DFT results

1. (1 0 0) YSc2N3 surface (Pmmn), 8.1 Å slab: DFT-HSE06 calculated VBM–CBM gap 0.7 eV
2. BiRhBr6 (C2), free-standing 2D crystal, 2L: HISS calculated lowest direct band-gap energy E_dir 3.196 eV
3. ordered Hg0.2Zn0.8S0.4Te0.6 (R3m), neutral vacancy on the S sublattice (VS) (site 1 of 2), 40-atom simulation cell: DFT (LDA) calculated energy separation between the highest filled and lowest empty states 0.000 eV
4. Nb2TiSe6, As-on-Se substitution (AsSe) (next to 1 Nb and 2 Ti) in a sheet, site fraction 1/18: r2SCAN+rVV10 work function φ 5.2 eV
5. (0 0 1) Zr2Ag4Zn3 surface (Fmmm), 6.7 Å slab: DFT-PBEsol density of states N(E) averaged over approximately EF ± 0.2 eV 0.785 states/eV per atom
6. In2Ga3As2Sb3 (Imm2): PET-OMAD-S+D3(BJ) (machine-learned potential) mean atomic volume 27 A^3/atom
7. hexagonal hafnium diboride, Fe-on-Hf substitution (FeHf), site fraction 1/8: r2SCAN+SOC maximum on-site orbital magnetic moment (absolute value) 0.096 μB
8. Ba2PdPH (P21/m): DFT-PBEsol ΔHf -0.8 eV atom⁻¹
9. RhNi2Te6 (P-31m), (11-20) surface, 13.4 Å film: DFT-HSE06 (remark: doubtful: it includes the strain energy of another functional's geometry) surface energy 0.6 J/m2
10. (1 0 0) RhPd2Cu5 surface (I4/mmm), 9.5 Å slab: MS-PBEl (remark: doubtful: it includes the strain energy of another functional's geometry) surface energy 1.7 J/m2
11. Hg2NiTeO6 (R-3), neutral Te-on-Hg antisite, 40-atom cell: DFT-PBEsol (remark: not the ground state; doubtful: the moment doesn't fit the electron count, so bands are partly filled on this k-mesh) density of states N(E) averaged over approximately EF ± 0.4 eV 0.143 states/eV per atom, spin polarisation near the Fermi level -48.41 %, net spin magnetic moment per cell 7.151 μB, maximum spin magnetic moment on a single atom 1.485 μB
12. ordered Cd0.5Zn0.5Se0.25Te0.75 (P-4m2), Sb-on-Te substitution (SbTe) (next to 2 Cd and 2 Zn), site fraction 1/12: DFT-r2SCAN cell parameter a 4.357 Å, c 12.67 Å, average nearest-neighbor distance at the 4-coordinate dopant site 2.682 Å, relative change in mean atomic volume -0.252 %
13. (0 1 0) Ge9C surface (Cm), 5.8 Å slab: DFT-r2SCAN average nearest-neighbor distance 2.270 Å, vertical distance between the film's topmost and bottommost nuclei 4.825 Å, shortest interatomic contact 1.878 Å
14. (11-20) LiBa2AgP2 surface (P-6m2), 4.4 Å slab: DFT-PBEsol ionization energy 2.6 eV
15. VPO5, neutral V-on-P antisite in a sheet, 28-atom cell: MGGAC electron affinity 6.2 eV
16. RhAsS (Pmn21), (010) surface, 9.4 Å film: PBEsol+DMFT max. long-lived d moment (PM state) 0.081 μB, instantaneous d-shell moment (maximum over sites) 1.200 μB, m*/m_band 1.078
17. Cs2MgPb (Cmcm), neutral vacancy on the Pb sublattice (VPb), 32-atom simulation cell: DFT-r2SCAN mean outward NN displacement Δr around the defect -0.009 Å, maximum displacement of a host atom from its unrelaxed position 0.169 Å
18. MoPtPd (Imm2): DFT-PBEsol mean atomic volume 15 A^3/atom
19. scandium(III) selenide (C2/c), Ti-on-Sc substitution (TiSc) (site 1 of 2), site fraction 1/12: DFT-HSE06 (remark: doubtful) calculated widest DOS gap near the Fermi level EF 1.394 eV [expt.: undoped Sc2Se3 (Fddd): band gap = 2.13 eV]
20. (0 1 0) ordered In0.8Ga0.2P0.8Sb0.2 surface (Imm2), 8.4 Å slab: DFT-HSE06 calculated lowest direct band-gap energy E_dir 1.183 eV
21. Al2In4PAs5 (P1): DFT-r2SCAN ΔHf -0.5 eV atom⁻¹
22. Ti3Fe4Ga (P4/mmm), neutral vacancy on the Fe sublattice (VFe) (8-fold site), 32-atom simulation cell: DFT-PBEsol mean outward NN displacement Δr around the defect -0.019 Å, maximum displacement of a host atom from its unrelaxed position 0.046 Å
23. CaIn3 (P63/mmc), neutral B interstitial, 24-atom cell, Ca-rich: PET-MAD-S 1.6 (machine-learned potential) formation enthalpy 1.9 eV
24. (1 1 0) TiNi4 surface (I4/m), 4.0 Å slab: DFT-r2SCAN surface energy 2.8 J/m2